Within PBEsol, orthorhombic ScCoZn (space group #74) (remark: without LO-TO splitting) is found to have an ω_max(Γ) of 326 1/cm.